* rhombohedral Sr₁₀As₅ClBr₄ (R-3m): PBE hole mass (harmonic mean over directions) 0.577 m_e
* orthorhombic FeS₂ (Pnnm), fixed FeSe₂ cell: r2SCAN hole mass (harmonic mean over directions) 1.226 m_e
* monoclinic ordered Ga₀.₂₅Al₀.₇₅N (Pm), -2% (010) biaxial strain: r2SCAN hole mass (harmonic mean over directions) 0.688 m_e, energy relative to the unstrained cell 11.28 meV/atom, mean in-plane stress, positive in tension -8.491 GPa
* Cs2CuScCl6 (P-3m1), -0.5% biaxial strain in the (11-20) plane: PBEsol (remark: doubtful) hole mass (harmonic mean over directions) 5.943 m_e
* α-MgH2 (P42/mnm), at 8 GPa: PW91 hole mass (harmonic mean over directions) 0.967 m_e
* AsI3 (R-3), +1% uniaxial strain along [1-100]: rev-vdW-DF2 (remark: doubtful) hole mass (harmonic mean over directions) 0.964 m_e
* trigonal In₆Al₂P₇As (P3m1): r²SCAN+rVV10 hole mass (harmonic mean over directions) 0.264 m_e
* orthorhombic ordered Sc₀.₆Al₀.₄N (Immm), +1.5% shear, axes [100] and [001]: PBEsol hole mass (harmonic mean over directions) 0.409 m_e, energy relative to the unstrained cell 0.811 meV/atom, shear stress 1.720 GPa
* monoclinic BaSrHfTiO₆ (Cm), uniaxially strained by +2% along [001]: r2SCAN (remark: doubtful) hole mass (harmonic mean over directions) 1.346 m_e
* Sc3AlO6 (Cm), +0.8% uniaxial strain along [010]: PBE (remark: doubtful) hole mass (harmonic mean over directions) 2.598 m_e
* 3C-SiC (F-43m): vdW-DF-cx hole mass (harmonic mean over directions) 0.504 m_e [measured: hole mass 0.45 m_e (3C)]
* trigonal Y₃InGa₂N₆ (P3m1): optB88-vdW hole mass (harmonic mean over directions) 0.660 m_e
* monoclinic GaAlNP (Cm), (010) in-plane biaxial strain of -3%, no out-of-plane cell relaxation: PBE hole mass (harmonic mean over directions) 0.299 m_e, energy relative to the unstrained cell 23.23 meV/atom, mean in-plane stress, positive in tension -8.443 GPa
* monoclinic ordered Cd₀.₇₅Zn₀.₂₅S (Pm): GLLB-SC hole mass (harmonic mean over directions) 0.484 m_e
* rhombohedral Al₄C₃ (R-3m): PBEsol hole mass (harmonic mean over directions) 0.737 m_e
* orthorhombic Sr₂OCl₂ (Cmmm): PBEsol (remark: doubtful) hole mass (harmonic mean over directions) 1.936 m_e
* trigonal Mg₂CdZn₃O₆ (P3m1), -1% (11-20) biaxial strain: PBEsol+D3 hole mass (harmonic mean over directions) 1.099 m_e, energy relative to the unstrained cell 2.301 meV/atom, mean in-plane stress, positive in tension -3.597 GPa
* CHf2O6 (C2): revPBE (remark: doubtful) hole mass (harmonic mean over directions) 3.810 m_e
* tetragonal ScY₂AlN₄ (P-42m): PBE hole mass (harmonic mean over directions) 1.318 m_e, shear modulus (Hill average) 37.76 GPa, Young's modulus (Hill average) 103.3 GPa, elastic constant C11 171.7 GPa, elastic constant C12 110.0 GPa
* tetragonal Pb₂HfTiO₆ (I4/m): mBJ hole mass (harmonic mean over directions) 0.745 m_e
* orthorhombic Cd₂SeSO₈ (Amm2), -1.6% (001) biaxial strain: PBE+D3(BJ) hole mass (harmonic mean over directions) 1.625 m_e, energy relative to the unstrained cell 3.152 meV/atom, mean in-plane stress, positive in tension -2.288 GPa
* triclinic CaGe₂O₅: revPBE+D3(BJ) hole mass (harmonic mean over directions) 2.742 m_e
* orthorhombic KScHf₂O₆ (Amm2), at a pressure of 2.5 GPa: GLLB-SC hole mass (harmonic mean over directions) 2.067 m_e
* rhombohedral SnSi₅C₆ (R3): PBE hole mass (harmonic mean over directions) 0.641 m_e
* tetragonal ordered Hf₀.₅Zr₀.₅O₂ (P-4m2), uniaxially strained by +3% along [001]: WC hole mass (harmonic mean over directions) 1.303 m_e
* rhombohedral InAlO₃ (R-3c): LDA hole mass (harmonic mean over directions) 1.598 m_e
* trigonal ordered Ge₀.₅Si₀.₅O₂ (P321): r2SCAN (remark: doubtful) hole mass (harmonic mean over directions) 2.166 m_e
* tetragonal BaPbHfZrO₆ (I-4): r2SCAN hole mass (harmonic mean over directions) 1.180 m_e
* rocksalt MgS (Fm-3m), -2% (001) biaxial strain: LDA hole mass (harmonic mean over directions) 0.471 m_e, energy relative to the unstrained cell 8.532 meV/atom, mean in-plane stress, positive in tension -4.232 GPa
* tetragonal ordered W₀.₇₅Mo₀.₂₅O₃ (I4mm), under uniaxial strain of +1.6% in the [001] direction, other dimensions fixed: MS2 (remark: doubtful) hole mass (harmonic mean over directions) 1.640 m_e
* orthorhombic TiSiO₄ (Cmmm): PW91 hole mass (harmonic mean over directions) 1.907 m_e
* tetragonal HfSi₄C₅ (I-4): PBEsol hole mass (harmonic mean over directions) 1.239 m_e, shear modulus (Hill average) 105.9 GPa, Young's modulus (Hill average) 270.4 GPa, elastic constant C11 318.9 GPa, elastic constant C12 131.2 GPa